DD-RSH-CAM gives Se vacancy in Cd2ZnTe2Se in Cmc21 an ε(2+/0) − E_v of 0.84 eV, an E_c − ε(2+/0) of 1.37 eV, an ε(0/2−) − E_v of 2.19 eV and an E_c − ε(0/2−) of 0.01 eV. HSE predicts that a missing Ca atom in Ca2Mg2GeSi in P4mm (Wyckoff position 1a (0, 0, 0)) has an ε(0/−) − E_v of 0.01 eV, an E_c − ε(0/−) of 0.48 eV, an ε(−/2−) − E_v of 0.04 eV and an E_c − ε(−/2−) of 0.45 eV. r²SCAN predicts that AlTi4N3 (10-11) in P6_3/mmc (AlTi termination above N) has a WF of 4.26 eV. r²SCAN+rVV10 predicts that InSn2Sb (112) in I-42d (2 Sn termination above InSb and, on the other side, InSb termination above 2 Sn) has a mean specific surface energy of 0.53 J/m2 and a mean direction-averaged surface stress (tensile positive) of 0.4 N/m. CCSD(T) embedded in RPA+ gives diffusion of interstitial Li in rhombohedral lanthanum aluminum oxide (singly positive) (remark: this method missed its lab check) a migration energy E_m for 3D transport of 0.65 eV. HSE predicts that a substitutional P atom in germanium-I has a defect magnetic moment μ in the q = +1 state of 0 μB. r²SCAN with HSE06 band edges gives S vacancy in MgZn3S4 in P-43m an ε(2+/0) − E_v of 1.89 eV, an E_c − ε(2+/0) of 1.68 eV, an ε(0/−) − E_v of 3.07 eV, an E_c − ε(0/−) of 0.50 eV, an ε(−/2−) − E_v of 3.46 eV and an E_c − ε(−/2−) of 0.11 eV. r²SCAN gives β-TiFeH (001) in Pmma (2 H termination above Ti) a WF of 4.16 eV. r²SCAN gives Sn at the Ga position adjacent to an interstitial F atom in α-gallium(III) nitride (remark: F_i can rearrange into a lower defect) a pair binding energy (positive = bound) for Sn_{Ga} (q = +1) + F_{i} (q = 0) -> (Sn_{Ga}-F_{i}) (q = +1) of 0.33 eV and a pair binding energy (positive = bound) for Sn_{Ga} (q = +1) + F_{i} (q = -1) -> (Sn_{Ga}-F_{i}) (q = 0) of 0.81 eV. r²SCAN gives Sc4CON2 in I4/mmm a minimum Sc–C interatomic distance of 2.23 Å, a minimum Sc–N interatomic distance of 2.26 Å and a minimum Sc–O interatomic distance of 2.26 Å. r²SCAN with HSE06 band edges predicts that Se at the Sb position in Ti2Ni2GaSb in I-42d (at the chemical potential limit most favorable to the defect) (remark: further charges may be stable) has an energy of formation for net charge +1 with the electron chemical potential at the VBM of 0.35 eV and an energy of formation for net charge 0 with the electron chemical potential at the VBM of 1.04 eV. r²SCAN with HSE06 band edges predicts that Co on Ge's site in CaGe2O5 in Pbam (site 4e at 0 0 0.25, in the growth that favours it most) has a formation energy for E_F in the middle of the band gap of 0.68 eV. r²SCAN with HSE06 band edges gives C at the O position in Cd3(AsO4)2 (cadmium orthoarsenate) in P2_1/c (reduced coordinates (0.12, 0.56, 0.11), position 4e) (remark: further charges may be stable) a number of singly occupied orbitals in the +4 charge state of 0.00, a number of singly occupied orbitals in the +2 charge state of 0.00, a number of singly occupied orbitals in the +1 charge state of 1 and a number of singly occupied orbitals in the 0 charge state of 0.00. r²SCAN with HSE06 band edges predicts that a Si-on-Al antisite in MgAl2SiN4 in I-42m has an ε(+/0) − E_v of 4.40 eV and an E_c − ε(+/0) of 0.08 eV. r²SCAN+rVV10 gives Ge2As2Te5 in P-3m1 an electron affinity of the monolayer of 4.29 eV, a monolayer thickness excluding van der Waals radii of 13.78 Å, a strain ε of the layer when freed from the bulk of -0.4 %, a stacking period per layer in the parent crystal of 16.74 Å and a closest atomic contact between neighboring layers of 3.84 Å. r²SCAN gives Sc4TiN4 (101) in I4/m (Sc termination above N, Sc and N) a γ_surf of 1.91 J/m2.